First-principles data

YRe4Si2 in P42/mnm, Ga substituting for Si, 1 in 8 by HSE12s → density of states within about 0.4 eV of the Fermi level 0.353 states/eV per atom